{"compound": "Co1 Mn1 S1 Se1", "space_group": "R3m", "method": "PBEsol", "volume [Å³/atom]": 14.5}
{"compound": "Co1 Ni1 Ru1 Si6", "space_group": "Imm2", "method": "PET-OMat-S (machine-learned potential)", "shear modulus (Hill average) [GPa]": 42.87, "Young's modulus (Hill average) [GPa]": 118.2}